First-principles data

| Formula | Symmetry | System | Theory | Remark | Isotropic ³³S hyperfine constant [MHz] | Dipolar part T of the ³³S hyperfine tensor (A∥ = A_iso + 2T) [MHz] |
|---|---|---|---|---|---|---|
| diamond cubic silicon | - | Sn_{Si}-S_{Si} pair, charge +1, spin 1/2, about C3v symmetry, nucleus: S with 3 Si at 2.41 to 2.42 Å and 1 Sn at 2.65 Å, part of the defect, 2.41 Å from the atom with the most spin | DD-PBE0 on HSE06 geometries | probably depends on the cell's size; the isotropic part lacks core polarization | 279 | 0.92 |
| carbon | Fd-3m, cubic | Hᵢ-S_{C} pair, charge 0, spin 1/2, about Cs symmetry, nucleus: S with 1 H at 1.28 Å and 4 C at 1.71 to 1.78 Å, part of the defect and with the most spin | HSE06 | the isotropic part lacks core polarization | 92.3 | 26.1 |
| 4H-SiC | P63mc | Mg on Si's site next to S on C's site, 4H polytype, charge +1, spin 1/2, on the quasi-cubic site of C and the quasi-cubic site of Si, about C1 symmetry, nucleus: S with 3 Si at 2.16 to 2.17 Å and 1 Mg at 2.36 Å, part of the defect, 3.29 Å from the atom with the most spin | PBEsol on HSE06 geometries | the isotropic part lacks core polarization | -2.48 | 0.51 |
| wurtzite AlN | P63mc | S on N's site next to Zr on Al's site, charge 0, spin 1, about C3v symmetry, nucleus: S with 3 Al at 2.19 Å and 1 Zr at 2.43 Å, part of the defect, 2.43 Å from the atom with the most spin | PBEsol on HSE06 geometries | the isotropic part lacks core polarization | -8.58 | -0.48 |
| monoclinic gallium oxide | - | S_{O}, charge +1, spin 1/2, on the O site with 3 Ga at a mean 1.91 Å, about C1 symmetry, nucleus: S with 3 Ga at 2.22 to 2.46 Å and 1 O at 2.54 Å, part of the defect and with the most spin | r2SCAN on HSE06 geometries | this charge is never the stable one; the isotropic part lacks core polarization | 85.9 | 54.2 |
| ZB gallium arsenide | - | S_{As}-Ga_{As} pair, charge +1, spin 1, about Cs symmetry, nucleus: S with 4 Ga at 2.44 to 2.50 Å, part of the defect, 4.03 Å from the atom with the most spin | PBEsol on HSE06 geometries | the ground state is unsure; the isotropic part lacks core polarization | -0.43 | 0.29 |
| wurtzite zinc oxide | P6₃mc, hexagonal | S_{O}-S_{O} pair, charge +1, spin 1/2, about Cs symmetry, nucleus: S with 4 Zn at 2.27 to 2.34 Å, part of the defect and with the most spin, mean of 2 alike | HSE06 | this charge is never the stable one; the isotropic part lacks core polarization | 31.5 | 38.4 |
| monoclinic HfO2 | P21/c | S on O's site next to Zr on Hf's site, charge +1, spin 1/2, on the O site with 3 Hf at a mean 2.08 Å, about C1 symmetry, nucleus: S with 2 O at 2.35 to 2.58 Å, 3 Hf at 2.43 to 2.78 Å and 1 Zr at 2.89 Å, part of the defect and with the most spin | DD-PBE0 on HSE06 geometries | this charge is never the stable one; the isotropic part lacks core polarization | 24.9 | 58.3 |